DFT results

When Li<sub>3</sub>Tl [Fm-3m, #225] ((111) plane strained biaxially by +1%, remaining dimensions unchanged) is calculated with SCAN, the DOS near E<sub>F</sub> (about ±0.2 eV) is 0.366 states/eV per atom, the average Fermi velocity is 8.965 10⁵ m/s, the elastic strain energy is 0.636 meV/atom and the mean in-plane normal stress in the tension-positive convention is 0.672 GPa.

We ran LDA on Li<sub>2</sub>Ga [Cmcm, #63] (-2% uniaxial strain parallel to [010]) and found that its DOS near E<sub>F</sub> (about ±0.2 eV) is 0.227 states/eV per atom, its elastic strain energy is 1.079 meV/atom and its tension-positive uniaxial stress is -1.194 GPa.

We ran GAM on Pd<sub>3</sub>PtPb<sub>4</sub> [Pm, #6] and found that its DOS near E<sub>F</sub> (about ±0.2 eV) is 0.356 states/eV per atom.

We ran optB88-vdW on LaAu3Cu2 [P6/mmm] and found that its DOS near E<sub>F</sub> (about ±0.2 eV) is 0.687 states/eV per atom.

We ran LDA+U on SrScAu<sub>2</sub>Ga<sub>2</sub> [P-3m1, #164] and found that its DOS near E<sub>F</sub> (about ±0.2 eV) is 0.476 states/eV per atom.

When Ca<sub>3</sub>La<sub>2</sub> [R-3m, #166] is calculated with HSE, the DOS near E<sub>F</sub> (about ±0.2 eV) is 0.932 states/eV per atom.

When Ti2BC [Amm2] is calculated with r²SCAN+SOC, the DOS near E<sub>F</sub> (about ±0.2 eV) is 0.348 states/eV per atom and the average Fermi velocity is 4.517 10⁵ m/s.

When Ta<sub>2</sub>VFeCo<sub>2</sub> [C2/m, #12] is calculated with WC, the DOS near E<sub>F</sub> (about ±0.2 eV) is 1.144 states/eV per atom.